Calculated properties

Crystal	Functional	Remark	Constant-volume temperature coefficient of the bandgap at 300 K [meV/K]	Constant-volume zero-point band-gap renormalisation [meV]	Vibrational correction to the static bandgap at 300 K without lattice expansion [meV]
melilite-type Be$_2$Pr$_2$GeO$_7$	r2SCAN	4f levels left out	-0.80	-577	-700